crystal & case & method & remark & avg. ICOHP (O–Zr back bonds, intact), before modification, surface O binding 1 added H [eV] & ICOHP_avg,after of retained O–Zr back bonds for surface O coordinated by 1 added H [eV] \\
\hline
hydroxylated monoclinic ZrO2(-111), with 4.5 bridging OH per nm², after adsorbing 0.8 HF per nm² & 1.33 nm² cell & r²SCAN+rVV10 & a rebuilt layer, which a real surface needn't reach; from a provisional projection & -2.55 & -2.73 \\